With r²SCAN, we obtain for a (11-20)-oriented surface of NdCo12B6 (space group R-3m, no. 166) (outermost layer NdCo2B2, subsurface 3 Co) a vacuum work function of 3.80 eV.
With r²SCAN, we obtain for the (10-11) surface of SrPdCuAl (space group R3m) (ending in half a plane of Al over Pd) a vacuum work function of 3.86 eV.
Calculations on a (1-10)-oriented surface of Ag3AuF12 (space group P-1, no. 2) (outermost layer F, subsurface F and F) with r²SCAN yield a vacuum work function of 8.57 eV.
With r²SCAN, we obtain for the (011) surface of RuIr3O8 (space group Immm) (ending in 2 O over RuIr) a vacuum work function of 5.81 eV.
Calculations on a (10-10)-oriented surface of LiSmGe (space group P-62m, no. 189) (outermost layer Ge, subsurface Sm) with r²SCAN yield a vacuum work function of 3.77 eV.
With r²SCAN, we obtain for a (0001)-oriented surface of VMoC (space group P3m1, no. 156) (outermost layer V, subsurface C) a vacuum work function of 4.53 eV.
Calculations on a (111)-oriented surface of CePt4In (space group F-43m, no. 216) (outermost layer half a plane of Ce, subsurface Pt) with r²SCAN yield a vacuum work function of 3.96 eV.
Calculations on a (110)-oriented surface of CuSn2Sb3 (space group Cc, no. 9) (outermost layer half a plane of Sb, subsurface Cu) with r2SCAN+rVV10 yield a vacuum work function of 4.66 eV.
With r2SCAN+rVV10, we obtain for the (20-1) surface of Ge2AsTe4 (space group C2/m) (ending in Te over Ge) a vacuum work function of 4.77 eV.
With r²SCAN, we obtain for a (111)-oriented surface of half-Heusler MgPdSb (space group F-43m, no. 216) (outermost layer Mg, subsurface Pd) a vacuum work function of 3.00 eV.
Calculations on the (100) surface of Ca3Au2Ga4 (space group C2/m) (ending in Ca over Ga) with r²SCAN yield a vacuum work function of 2.83 eV.
With r²SCAN, we obtain for the (001) surface of PbPt2O4 (space group P-1) (ending in Pb over O) a vacuum work function of 5.41 eV.
Calculations on the (001) surface of SnGe3 (space group P-4m2) (ending in Ge over Ge and Ge) with r²SCAN yield a vacuum work function of 4.62 eV.
Calculations on the (001) surface of PuCo2Si2 (space group I4/mmm) (ending in Pu over Si) with r²SCAN yield a vacuum work function of 2.62 eV.
Calculations on a (001)-oriented surface of Nb7Mo (space group P4/mmm, no. 123) (outermost layer Nb, subsurface Mo) with r²SCAN yield a vacuum work function of 3.73 eV.
With r²SCAN, we obtain for the (0001) surface of Y3Mg3PtZn2 (space group P-62m) (ending in Y3Pt over Mg3Zn2) a vacuum work function of 3.15 eV.
Calculations on a (110)-oriented surface of AuGeP (space group C2, no. 5) (outermost layer Ge, subsurface Au) with r²SCAN yield a vacuum work function of 4.33 eV.
With r²SCAN, we obtain for the (001) surface of La2YSi2 (space group P4/mbm) (ending in 2 La over YSi2) a vacuum work function of 3.02 eV.
Calculations on a (001)-oriented surface of BaNiSn3 (space group I4mm, no. 107) (outermost layer half a plane of Ba, subsurface Sn) with r²SCAN yield a vacuum work function of 2.62 eV.
With r²SCAN, we obtain for a (001)-oriented surface of W3Mo (space group P2/m, no. 10) (outermost layer half a plane of Mo, subsurface W) a vacuum work function of 4.28 eV.
Calculations on a (01-12)-oriented surface of Ti8C5 (space group R-3m, no. 166) (outermost layer Ti4C2, subsurface Ti4C3) with r²SCAN yield a vacuum work function of 3.62 eV.
With r²SCAN, we obtain for a (101)-oriented surface of NdCoGe3 (space group I4mm, no. 107) (outermost layer Ge, subsurface Ge and Co) a vacuum work function of 4.76 eV.
With r²SCAN, we obtain for a (011)-oriented surface of LaNiC2 (lanthanum nickel dicarbide) (space group Amm2, no. 38) (outermost layer half a plane of La, subsurface Ni) a vacuum work function of 1.91 eV.
Calculations on a (20-1)-oriented surface of Sc2CoSi2 (space group C2/m, no. 12) (outermost layer Sc, subsurface ScSi) with r²SCAN yield a vacuum work function of 3.21 eV.
Calculations on a (10-10)-oriented surface of Zr3Ti2Ga3 (space group P6_3/mcm, no. 193) (outermost layer ZrGa, subsurface Zr) with r²SCAN yield a vacuum work function of 3.65 eV.
Calculations on a (0001)-oriented surface of MgMnIn4Se8 (space group R3m, no. 160) (outermost layer 2.5 Se (out of 4 Se), subsurface 3 In) with r2SCAN+rVV10 yield a vacuum work function of 4.70 eV.
With r²SCAN, we obtain for a (001)-oriented surface of NpAsS (space group P2_1/m, no. 11) (outermost layer S, subsurface Np) a vacuum work function of 4.58 eV.
With r²SCAN, we obtain for the (021) surface of TiNbSn (space group Cmcm) (ending in Sn over Nb) a vacuum work function of 4.02 eV.
Calculations on a (001)-oriented surface of MnFe5 (space group Amm2, no. 38) (outermost layer Fe, subsurface Fe, Fe, Fe and Fe) with r²SCAN yield a vacuum work function of 4.27 eV.
Calculations on a (10-11)-oriented surface of HfNbGaC (space group P-3m1, no. 164) (outermost layer Ga, subsurface Nb and C) with r²SCAN yield a vacuum work function of 4.08 eV.
With r²SCAN, we obtain for the (111) surface of YRh2 (space group Fd-3m) (ending in Rh over Y) a vacuum work function of 3.25 eV.
With r²SCAN, we obtain for the (100) surface of Nb4CoSi (space group P4/mcc) (ending in Si over Nb) a vacuum work function of 4.68 eV.